DFT results

According to r2SCAN meta-GGA, chlorine incorporated in place of oxygen in the amorphous Ga2O3 network (charge +1, as a chloride ion, with Cl bonded to Ga at 2.19 Å, Ga at 2.51 Å, Ga at 2.63 Å) (remark: a learned potential made the glass) has a highest harmonic wavenumber of the defect's atoms, with the host held of 330 cm-1 and a Bader charge of that Cl of -0.61 e.

At the r2SCAN meta-GGA level, the Cl_O defect in a-In-Ga-Zn-O with a cation ratio of In:Ga:Zn = 3:2:1 (charge +1, as a chloride ion, with Cl bonded to Zn at 2.26 Å, Ga at 2.55 Å, In at 2.63 Å) (remark: a learned potential made the glass; a lower form exists; it settled at another place or with other bonds) shows a highest harmonic wavenumber of the defect's atoms, with the host held of 293 cm-1 and a Bader charge of that Cl of -0.66 e.

At the r2SCAN meta-GGA level, interstitial F in amorphous In-Zn-O with an In/Zn atomic ratio of 5/1 (fluoride-type F with three In nearest neighbors (2.16, 2.24, 2.27 Å), defect in the -1 state) (remark: a learned potential made the glass) shows a highest harmonic wavenumber of the defect's atoms, with the host held of 433 cm-1 and a Bader charge of that F of -0.81 e.

According to r2SCAN meta-GGA, interstitial F in amorphous Ga-Zn-O with an Ga/Zn atomic ratio of 1/1 (q = -1, Ga–F–Zn bridging fluoride, 1.88 Å to Ga and 2.14 Å to Zn) (remark: a learned potential made the glass) has a highest harmonic wavenumber of the defect's atoms, with the host held of 447 cm-1 and a Bader charge of that F of -0.80 e.